Computed values

When O3 adsorbed on Ru(10-15) with a precoverage of 5.9 C2H5 nm⁻² (in-plane cell area 1.35 nm²) is calculated with rev-vdW-DF2 (remark: includes a transfer of charge that depends on the cell, and is probably overstated; an adsorbed state may be short-lived; only a state on top of the layer, and a chemisorbed one may have been missed; it may split as it lands; the layer has a lower arrangement that the search missed; the search may have missed a lower arrangement of the layer), the net Bader charge on the adsorbate is -0.55 e, the work function change on adsorption is 0.90 eV and the highest harmonic wavenumber of the adsorbate is 1011 cm-1.
We ran TASK on r2SCAN geometries on GaSb (F-43m) with Si on 1.56% of the Sb sites (2.7×10²⁰ cm⁻³) (periodic array of neutral dopants, at the undoped r2SCAN+rVV10 lattice, no spin-orbit coupling) (remark: not checked against measurements) and found that its band velocity relative to the undoped band's (corrected for the array's band folding, at the Fermi surface) is 0.99, its spectral weight kept by the unfolded band (at the Fermi surface) is 99 %, its share of the band on Si (at the Fermi surface) is 0.8 % and its share of the band on the replaced atom before doping (at the Fermi surface) is 1.2 %.
We ran r2SCAN+rVV10 on a single manganese adatom on tungsten (110) subjected to 3% in-plane biaxial compression (remark: not checked against measurements) and found that its hopping diffusion barrier in the easiest direction is 0.335 eV.
When the gas-phase dissociative ionization e⁻ + SeMe(NEt2) → Se(NEt2)⁺ + CH3 + 2 e⁻ is calculated with B2GP-PLYP-D3(BJ)//ωB97X-D3(BJ) (remark: not checked against measurements), the thermochemical threshold energy at 0 K is 9.51 eV.
When the ligand transfer F* + SiCl(CH3)3 → Cl* + SiF(CH3)3, which hands Cl to a top Ga atom (originally bonded to 3 F and 2 O) on fluorinated β-Ga2O3(010), with 11.6 F per nm² (1.37 nm² cell) is calculated with RPBE//r2SCAN+rVV10 (remark: r2SCAN+rVV10 missed its lab check on barriers; a more strongly bound state lies off this path; the surface is metastable, as it has a lower form), the overall barrier (largest rise from any state to a later one, desorption included) is 0.86 eV.
We ran DFT (PBEsol) on the band of the O-H stretch of hydrogen-bonded OH bonded to Ga and In (the lower in wavenumber of 2 such; one mode per cell) at the reacting site after the step O-H* + MoO2Cl2 → O-MoO2Cl* + HCl on amorphous InGaZnO4 with 6.9 OH per nm² (1.2 nm² cell) (remark: not checked against measurements; one small patch, and a learned potential made the glass; the product may have lower forms) and found that its infrared intensity (per cell, field normal to the surface) is 16 km/mol.
When the band of the antisymmetric B-H stretch of BH2 bonded to B and N (2 modes per cell) at the reacting site after the step N-H* + B2H6 → N-B2H5* + H2 on β-Si3N4(0001) with 6.0 NH2 and 6.0 NH per nm² (1.5 nm² cell) is calculated with DFT (PBEsol) (remark: not checked against measurements; the product may have lower forms), the infrared intensity (per cell, field normal to the surface) is 5.1 km/mol.
When the reaction SiF4(g) → SiF3* + F* (dissociative adsorption) at two bonded surface atoms (bare Ge and bare Ge) on H-covered Ge(110) surface, apart from the reacting sites (A = 1.36 nm² per surface cell) is calculated with RPBE//r2SCAN+rVV10 (remark: r2SCAN+rVV10 missed its lab check on barriers; a higher saddle may lie on the way), the activation barrier (from the adsorbed state) is 1.02 eV, the transition-state energy (relative to the separated reactants) is 1.21 eV, the reverse barrier is 1.04 eV and the overall barrier (largest rise from any state to a later one) is 1.21 eV.
We ran HSE06 on r2SCAN geometries on MgZnO2 (Pmc21) with Al on 12.5% of the Zn sites (2.6×10²¹ cm⁻³) (ordered alloy, periodic array of neutral dopants, at the undoped r2SCAN lattice, no spin-orbit coupling) (remark: not checked against measurements) and found that its Fermi level above the conduction band edge (undoped host with as many electrons in jellium) is 1.692 eV.
When the substitutional Mn-Ti pair (both on Cu sites) in Cu (Fm-3m) (108-site supercell, pair separation 2.67 Å, ideal site separation 2.53 Å, 4 common host neighbors, antiparallel spins) is calculated with r2SCAN meta-GGA, the change in the relaxation volume on pairing is -0.1 Å³, the largest displacement of a host atom is 0.07 Å, the Bader charge of Mn is 0.58 e, the shortest Mn-Cu distance is 2.51 Å, the displacement of Mn off the lattice site is 0.08 Å and the Bader charge of Ti is 1.34 e.
When an adlayer of acac on Rh(100) (1.16 nm² cell, acac: acetylacetonate) is calculated with RPBE//rev-vdW-DF2 (remark: not checked against measurements; a forced packing, past saturation), the mean formation energy per adsorbate (5.2 per nm², against CH4(g), H2O(g) and H2(g)) is 8.08 eV.
We ran HSE06 ΔSCF on r2SCAN+rVV10 geometries on a C atom (bonded to H and 2 C; one of 4 alike) of intact adsorbed MgCp2 on bare monoclinic ZrO2(-111) (coverage 0.75 per nm²) (remark: its lab check passed, but had no case like this; partly dissociated, with a bond stretched by over 18%) and found that its core-level C 1s binding energy (from the vacuum level of the adsorbate-free surface, calibrated to one measured line) is 289.12 eV.